First-principles data

Rb2TlPbF6 (C2) by r2SCAN shifted to the HSE06 gap -> long-wavelength refractive index 2.49, ion-clamped dielectric constant 6.18, 589 nm refractive index 1.29, Δn (long-wavelength limit) 0.374, birefringence Δn at 589 nm 0.571, direct-transition absorption onset at α = 1 × 10⁴ cm⁻¹ 1.17 eV
CoSO4 (Cmcm) by r2SCAN+U shifted to the HSE06 gap -> long-wavelength refractive index 1.72, ion-clamped dielectric constant 2.95, 589 nm refractive index 1.74, Δn (long-wavelength limit) 0.029, birefringence Δn at 589 nm 0.033, Abbe coefficient 57
C₁₃H₁₀O₃ (P1̄, triclinic) by r2SCAN+rVV10 shifted to the HSE06 gap -> long-wavelength refractive index 1.86, ion-clamped dielectric constant 3.47, 589 nm refractive index 1.95, Δn (long-wavelength limit) 0.583, birefringence Δn at 589 nm 0.714, Abbe coefficient 12
BaSbO₂I (Cmcm, orthorhombic) by r2SCAN+rVV10 shifted to the HSE06 gap -> long-wavelength refractive index 2.09, ion-clamped dielectric constant 4.37, 589 nm refractive index 2.16, Δn (long-wavelength limit) 0.093, birefringence Δn at 589 nm 0.098, Abbe coefficient 23